- FeLuMo [No. 74]: DFT (r2SCAN) (remark: doubtful: it includes the strain energy of another functional's geometry) formation energy 0.1 eV/atom
- C₂GaGeMo₄ [No. 187]: DFT (PBEsol) formation energy -0.2 eV/atom
- IPPbZr [No. 160]: MS0 formation energy -0.5 eV/atom
- Hf₂Ir₆NbSc₃ [No. 65]: BEEF-vdW formation energy -0.9 eV/atom
- Cu₄LiMn₇ [No. 25]: DFT (r2SCAN) (remark: doubtful: it includes the strain energy of another functional's geometry) formation energy 0.4 eV/atom
- I₇Nb₃Te [No. 156]: SevenNet-l3i5+D3(BJ) (machine-learned potential) formation energy -0.8 eV/atom
- FeNi₁₂Sn₃ [No. 123]: DFT (PBEsol) formation energy -0.2 eV/atom
- AlGaNSb [No. 8], ordered, space group Cm, 58% unlike pairs: hybrid DFT (HSE06) (remark: doubtful: it includes the strain energy of another functional's geometry) formation energy -0.3 eV/atom
- Cu₅GaZn₄ [No. 123]: DFT (PBEsol) formation energy -0.1 eV/atom
- GaInS₂Se [No. 8]: DFT-LDA (remark: doubtful: it includes the strain energy of another functional's geometry) formation energy -0.6 eV/atom
- B11 TiAu [P4/nmm]: RPA@PBEsol (remark: doubtful: it includes the strain energy of another functional's geometry) formation energy -0.5 eV/atom
- Co₂Nb₃Si₄Ta [No. 5]: PET-OMat-S (machine-learned potential) formation energy -0.7 eV/atom